[DFT (r2SCAN)] YNi6Pd6 in Immm: site moments (Y) = -0.06 μB
[r2SCAN+rVV10] Ba2NiPd in R3m: site moments (Ni) = 0.31 μB, site moments (Pd) = 0.07 μB
[DFT (r2SCAN)] V2MoAl in P4_2/mmc: site moments (V) = 0.32 μB
[r2SCAN+U] CsK2CeF6 in R3: site moments (Ce) = 0.94 μB
[DFT (r2SCAN)] Ti12NbSn3 in Pmmm: site moments (Nb) = 0.07 μB
[r2SCAN+rVV10] BaCeAgSe3 in Cmcm: site moments (Ce) = 1.01 μB
[r2SCAN+U] K3Mg2PuCl9 in P-3m1: site moments (Pu) = 5.46 μB
[DFT (r2SCAN)] Na3PuS4 in P2/c: site moments (Pu) = 3.54 μB
[DFT (r2SCAN)] Li4RhHfO6 in C2: site moments (Rh) = 0.53 μB
[r2SCAN+rVV10] LiYPaS4 in Imma: site moments (Pa) = 0.90 μB
[r2SCAN+rVV10] Al2AmTe4 in P4/nbm: site moments (Am) = 6.78 μB
[r2SCAN+U] NaLiUF6 in P4_2nm: site moments (U) = 1.66 μB
[r2SCAN+U] Tl2AgCeCl6 in P2_1/c: site moments (Ce) = 0.99 μB
[DFT (r2SCAN)] Ba3Sc2NpO9 in P-3m1: site moments (Np) = 1.00 μB
[DFT (r2SCAN)] FeNiPd6 in P4/mmm: site moments (Fe) = 3.54 μB, site moments (Ni) = 1.14 μB
[r2SCAN+rVV10] BiCmTe3 in R3m: site moments (Cm) = 6.83 μB
[DFT (r2SCAN)] V4Mo3Cr in P4/mmm: site moments (Cr) = 1.67 μB
[DFT (r2SCAN)] Mg4ZrAu5 in P4/mmm: site moments (Zr) = 0.44 μB
[r2SCAN+U] Mn2Pt2O7 in Fd-3m: site moments (Mn) = 3.93 μB, site moments (Pt) = -0.09 μB
[r2SCAN+U+rVV10] In2TiCl5 in Cm: site moments (Ti) = 0.81 μB
[DFT (r2SCAN)] Hf5NbMn6 in Immm: site moments (Nb) = -1.00 μB
[r2SCAN+U] Al2VF9 in P-3m1: site moments (V) = 1.54 μB
[DFT (r2SCAN)] YFe10Si2 in Immm: site moments (Y) = -0.30 μB, site moments (Si) = -0.11 μB
[DFT (r2SCAN)] Mg3NbFe8 in R3m: site moments (Nb) = -1.17 μB
[r2SCAN+U] Ra4CoRe2O12 in R-3m: site moments (Co) = 2.67 μB
[DFT (r2SCAN)] CsCl-type TiCu: site moments (Ti) = 0.65 μB, site moments (Cu) = 0.10 μB
[DFT (r2SCAN)] Cs2RaZn3F12 in R-3m: site moments (Zn) = 0.22 μB
[r2SCAN+U] Ba3Cr2SbO9 in Ama2: site moments (Cr) = 2.11 μB
[DFT (r2SCAN)] PbAm2O2 in I4/mmm: site moments (Pb) = -0.27 μB, site moments (Am) = 5.46 μB, site moments (O) = -0.11 μB
[DFT (r2SCAN)] La2YRh in Cmcm: site moments (La) = 0.07 μB
[r2SCAN+U+rVV10] TlMnCrCl6 in P312: site moments (Mn) = 4.49 μB, site moments (Cr) = 2.76 μB
[r2SCAN+rVV10] KAmSiS4 in P2_1: site moments (Am) = 5.87 μB